DFT results

amorphous In-Ga-Zn-O (In:Ga:Zn = 4:2:3), O atom (bonded to 1 In and 2 Zn; 2.86 Å from the defect) at an O vacancy holding two H (charge 0; as two H on metals; the missing O was bonded to 3 In; nearest metals In at 2.0 Å, In at 2.2 Å, In at 2.3 Å, Ga at 3.0 Å and Zn at 3.1 Å) by HSE06 on r²SCAN geometries (remark: such values missed their lab check; a learned potential made the glass) -> C_Q(¹⁷O) 4.61 MHz
a free-standing (011) film of 8 cation layers cut from polar orthorhombic (Pca21) Hf0.5Zr0.5O2, polar axis c, Hf and Zr in alternate planes, with 1 × (O²⁻ added on the positive face and O²⁻ taken off on the negative face) per 37 Å² cell by r²SCAN+rVV10 (remark: not checked against measurements; it may have no barrier to the lower form; only metastable) -> effective coordination number (ECN) in cation layer 1, counting from the positively polarised face 4.4, effective coordination number (ECN) in cation layer 2, counting from the positively polarised face 6.0, effective coordination number (ECN) in cation layer 3, counting from the positively polarised face 7.1, effective coordination number (ECN) in cation layer 4, counting from the positively polarised face 7.1, effective coordination number (ECN) in cation layer 5, counting from the positively polarised face 7.0, effective coordination number (ECN) in cation layer 6, counting from the positively polarised face 6.3
clean W(110), ordered monolayer of the phosphonic acid C11H25O4P (R-PO(OH)2 → RPO3H* + ½ H2, R = 11-hydroxyundecyl), 3.54 molecules per nm², 1 per cell by optB88-vdW on rev-vdW-DF2 geometries (remark: this kind of calculation missed its lab check; such changes were mostly too negative; noisy by about 0.05 eV) -> work function change upon coating -1.90 eV
reaction in water in which peracetic acid oxidizes the Si–Si bond of SiH2(OH)–SiH2OH (a molecular model of silicon), 3 further explicit waters, etchant at 1 mol/L, multistep oxidation by r²SCAN-D4/SMD//B3LYP-D4 (remark: this method missed its lab check) -> Gibbs free energy of the reactant complex relative to the separated reactants at 25 °C 13.4 kJ/mol, Gibbs energy change at 25 °C on going from the separated reactants to transition state 1 (Si-O formation accompanied by 2 H transfers) 47.6 kJ/mol, ΔG(separated reactants → intermediate adduct) at 25 °C 47.9 kJ/mol, G(TS2) − G(separated reactants) at 25 °C (TS2: Si–O formation, Si–Si and O–O cleavage) 37.4 kJ/mol, G(product complex) − G(separated reactants) at 25 °C -553.2 kJ/mol